DFT results

When B4EuO12Sc3 (C2/c) is calculated with r2SCAN, the VBM offset between the two spin channels is 0.05 eV and the spin splitting between the conduction band edges is 4.00 eV. We ran r2SCAN+rVV10 on K2ScNpS4 (P2/m) and found that its VBM offset between the two spin channels is 2.23 eV and its spin splitting between the conduction band edges is 0.23 eV. When Ni(SO4)2 (R3) is calculated with r2SCAN+U, the VBM offset between the two spin channels is 0.07 eV and the spin splitting between the conduction band edges is 4.16 eV. When NaCoInF$_{6}$ (sodium cobalt indium fluoride) (P$\bar{3}$1c) is calculated with r2SCAN+U, the VBM offset between the two spin channels is 0.86 eV and the spin splitting between the conduction band edges is 0.02 eV. We ran r2SCAN+U on Ni(VO)$_{2}$(PO$_{4}$)$_{2}$·4H$_{2}$O (I4/m) and found that its VBM offset between the two spin channels is 1.21 eV and its spin splitting between the conduction band edges is 0.74 eV. We ran r2SCAN+U on Ac$_{2}$NpO$_{6}$ (actinium neptunium oxide) (Pnnm) and found that its VBM offset between the two spin channels is 0.03 eV and its spin splitting between the conduction band edges is 0.10 eV. We ran r2SCAN+U on CaMn2(P2O7)2 (P1) and found that its VBM offset between the two spin channels is 0.40 eV and its spin splitting between the conduction band edges is 2.01 eV. When CaEu$_{2}$V$_{2}$O$_{8}$ (calcium europium vanadium oxide) (R$\bar{3}$m) is calculated with r2SCAN, the VBM offset between the two spin channels is 3.67 eV and the spin splitting between the conduction band edges is 0.28 eV. When C$_{13}$H$_{11}$CuN$_{3}$O$_{2}$S (P$\bar{1}$) is calculated with r2SCAN+rVV10, the VBM offset between the two spin channels is 0.02 eV and the spin splitting between the conduction band edges is 0.58 eV. When C$_{6}$H$_{8}$GdNO$_{9}$S (P$\bar{1}$) is calculated with r2SCAN+rVV10, the VBM offset between the two spin channels is 0.01 eV and the spin splitting between the conduction band edges is 0.01 eV. When Cs$_{3}$Cr$_{2}$SnCl$_{9}$ (cesium chromium tin chloride) (C2) is calculated with r2SCAN+U+rVV10, the VBM offset between the two spin channels is 1.37 eV and the spin splitting between the conduction band edges is 1.93 eV. We ran r2SCAN+rVV10 on C$_{20}$H$_{16}$CoN$_{6}$O$_{10}$ (P$\bar{1}$) and found that its VBM offset between the two spin channels is 0.58 eV and its spin splitting between the conduction band edges is 0.14 eV. We ran r2SCAN on RbKOs$_{2}$O$_{8}$ (rubidium potassium osmium oxide) (I$\bar{4}$m2) and found that its VBM offset between the two spin channels is 3.29 eV and its spin splitting between the conduction band edges is 0.25 eV. When MgTi$_{2}$O$_{4}$ (magnesium titanium oxide) (P1) is calculated with r2SCAN+U, the VBM offset between the two spin channels is 3.42 eV and the spin splitting between the conduction band edges is 0.31 eV. When Fe$_{11}$Ga$_{13}$O$_{32}$ (iron gallium oxide) (P$\bar{1}$) is calculated with r2SCAN+U, the VBM offset between the two spin channels is 0.06 eV and the spin splitting between the conduction band edges is 0.01 eV. We ran r2SCAN on EuAl$_{2}$As$_{2}$O$_{7}$ (R32) and found that its VBM offset between the two spin channels is 3.87 eV and its spin splitting between the conduction band edges is 0.06 eV.